r2SCAN+rVV10 gives NaMg₂PCl₂ (P-3m1) a density of 2.08 g/cm³ and a cohesive energy of 3.41 eV/atom.

DFT (r2SCAN) predicts that Rb₂CaMgF₆ (Fm-3m) has a volume of 15.2 Å³/atom.

DFT (r2SCAN) gives Cs2SrCaBi2 (P21/m) a density of 5.08 g/cm³, an energy above competing phases of 45 meV/atom and a cohesive energy of 2.51 eV/atom.

hybrid DFT (HSE06) predicts that BaMg₅Bi₄ (P-3m1) has a calculated least direct gap of 0.61 eV.

an optimally tuned hybrid (PBE-based, with a spin-orbit correction) gives Tl₂Hg₃S₄ (P1) a calculated excess of the least direct gap over the band gap, by the optimally tuned hybrid of 0.36 eV.

DFT (r2SCAN) predicts that NbMoO4 (I41md) has a net magnetic moment of 0.00 μB/atom.

r2SCAN+U predicts that KLaO₂ (R-3m) has a net magnetic moment of 0.00 μB/atom.

HSEsol gives MgO₂ (Pa-3) a net magnetic moment of 0.00 μB/atom.

r2SCAN+rVV10 gives LaGdO₂Br₂ (P4mm) a formation energy of -3.26 eV/atom.

r2SCAN+rVV10 predicts that Na₂InSb (Fm-3m) has a volume of 25.9 Å³/atom.

DFT (r2SCAN) gives CaZrGeO5 (P-1) a density of 4.43 g/cm³, an energy above competing phases of 10 meV/atom and a cohesive energy of 6.21 eV/atom.

DFT (r2SCAN) predicts that Ba₂Ni₃N₂ (Cmce) has a volume of 19.3 Å³/atom.

DFT (r2SCAN) predicts that KBaLaI6 (P-31c) has a net magnetic moment of 0.00 μB/atom.

DFT (PBE) predicts that CrVF₅ (C2/c) has a formation energy of -2.53 eV/atom.

hybrid DFT (HSE06) gives BeAl₂SiP₄ (Pc) a calculated band gap of 2.09 eV.

PBEsol against the same mixture predicts that NaLi₂AlF₆ (Pc) (compare: mixture) has an energy in PBEsol above the mixture of its competing phases of 29 meV per atom.